DFT results

crystal & case & theory & remark & result \\
\hline
clean (110) surface of RuAl & Si atom (in C5H16NSi2; bonded to N and 2 C, and to Ru of the surface) of reacted SiMe3(NHSiMe3) (split into C5H16NSi2 (on Ru) and CH3 (on Ru)), coverage 1.00 × 10¹⁴ cm⁻² & r²SCAN+rVV10 & other products may be lower & interatomic distance between bonded Si and N atoms 1.82 Å; interatomic distance between bonded Si and C atoms 1.90 Å; distance from adsorbate Si to the bonded surface Ru atom 2.44 Å; height z (z = 0 at the top heavy atom of the adsorbate-free surface) 2.4 Å \\
beta-trisilicon tetranitride & nearest-neighbor Si_N–Hf_Si pair, Cs geometry, charge q = +4 & HSE06 at r²SCAN's lattice & further local modes may be missing & d_min(Si–N) at the defect 1.662 Å \\
clean (100) surface of TiN & Si atom (bonded to N and 3 C) of intact adsorbed trimethyl(pyrrolidino)silane, coverage 0.86 × 10¹⁴ cm⁻² & r²SCAN+rVV10 & - & interatomic distance between bonded Si and N atoms 1.78 Å; d_min(Si–C) 1.87 Å; Si-C bond length (max) 1.88 Å; height z (z = 0 at the top heavy atom of the adsorbate-free surface) 3.3 Å \\
α-cristobalite SiO2(101) with 4.9 single silanols per nm² & Si atom (in a molecule with no bond to the surface; bonded to N and 3 C) of intact adsorbed trimethyl(pyrrolidino)silane, coverage 0.61 per nm² & r²SCAN+rVV10 & - & interatomic distance between bonded Si and N atoms 1.77 Å; d_min(Si–C) 1.86 Å; Si-C bond length (max) 1.87 Å; height z (z = 0 at the top heavy atom of the adsorbate-free surface) 2.2 Å \\